Calculated properties

At the BLYP level, Ti₄ZnInN₂ (P-6m2) (under uniaxial strain of -3% in the [1-100] direction) shows a N(E) within ~0.2 eV of EF of 0.505 states/eV per atom. At the PBEsol level, CdMg₃S₄ (R-3m) (remark: without LO-TO splitting) shows a highest optical phonon frequency at Γ of 374 cm-1. According to SOGGA, BSi₂As (I-42d) (-0.5% equibiaxial strain in (100)) (remark: without LO-TO splitting) has a highest optical phonon frequency at Γ of 760 cm-1. At the OFR2 level, NiRhAl₂ (P3m1) (lattice parameters set to NiCuAl₂ values) shows a N(E) within ~0.2 eV of EF of 0.606 states/eV per atom and a ⟨vF⟩ of 3.956 10⁵ m/s. According to PET-MAD-S 1.6 (machine-learned potential), NiCu2In4 (R-3m) (+1% biaxial strain in the (0001) plane) has a ΔE vs. the undeformed cell of 1.097 meV atom⁻¹ and an average in-plane stress (tensile positive) of 0.903 GPa. According to PET-MAD-S 1.6 (machine-learned potential), Ra₂ZnTeO₆ (Fm-3m) has a bulk modulus B of 109 GPa. According to r2SCAN+D4+SOC, Cd₃HgSTe₃ (R3m) (remark: doubtful: it includes the strain energy of another functional's geometry) has a heat of formation of -0.49 eV atom⁻¹. At the HSE06 level, InGa4P2As3 (R3m) (at 3 GPa) shows a wavenumber of the lowest-lying optical phonon at the Brillouin zone centre (negative if imaginary) of 43.33 cm-1. According to r2SCAN, SrAuSi (P-6m2) has a bulk resistivity at room temperature of 22.3 micro-ohm cm. According to optB86b-vdW, Cd₅STe₄ (Imm2) (remark: doubtful: it includes the strain energy of another functional's geometry) has a heat of formation of -0.42 eV atom⁻¹. According to HSE06, zinc-blende beryllium telluride has a calculated Eg^dir of 4.502 eV. In experiments on it, the smallest direct gap is 4.1 eV (zinc blende, 300 K, optical reflection). At the SevenNet-0 (machine-learned potential) level, Ba₄Pt (Pm-3m) shows a bulk modulus B of 18 GPa. At the SevenNet-0+D3(BJ) (machine-learned potential) level, CdAl₂SnO₆ (P-3m1) shows an average volume per atom of 11.7 Å³ per atom. According to HSE06, Ag3Pt5 (Amm2) (remark: without LO-TO splitting) has a highest optical phonon frequency at Γ of 202 cm-1. At the PBEsol level, NaInF₂Cl₂ (P4/mmm) shows a harmonic mean of the directional hole effective masses of 0.798 mₑ and a median energy of optical excitations of 9.092 eV. At the r2SCAN level, Al₂WMo (P4mm) shows a (ρλ)_ab of 11.38 10⁻¹⁶ Ω m² and a ρλ product along [001] of 26.78 10⁻¹⁶ Ω m².